Simulation summary

compound & system & method & remark & ΔE$_{seg}$, most stable site, referenced to the like site in bulk RuAl (negative for binding) [eV] \\
\hline
Σ7 (321) symmetric tilt boundary about [-111] in CsCl-type RuAl with sulfur in place of aluminum & segregant areal density 1.0 nm^-2 & DFT (r2SCAN) & not checked against measurements & -0.90 \\